| Formula | System | Theory | Remark | Absolute vacuum-level difference between the two surfaces [eV] |
|---|---|---|---|---|
| unsupported 8-cation-layer HfO₂ (-101) slab cleaved from the monoclinic P21/c phase | double-sided H₂O adsorption, 3 per side per 35 Å² cell | LDA on r2SCAN+rVV10 geometries | not checked against measurements; sensitive to the arrangement of H | 0.06 |
| unsupported 8-cation-layer ZrO₂ (-101) slab cleaved from the monoclinic P21/c phase | double-sided NH₃ adsorption, 1 per side per 35 Å² cell | LDA on r2SCAN+rVV10 geometries | not checked against measurements; sensitive to the arrangement of H | 0.01 |
| slab model of the tetragonal Hf₀.₅Zr₀.₅O₂ (001) surface (P42/nmc, free-standing, 6 cation layers) | indices in the a, b, c = 3.6, 3.6, 5.2 Å setting, Hf/Zr alternating plane by plane, after adsorption of 1 H₂O per side per 26 Å² cell | LDA on r2SCAN+rVV10 geometries | not checked against measurements; the film left that phase as it relaxed, and what it became depends on the search; sensitive to the arrangement of H | 0.17 |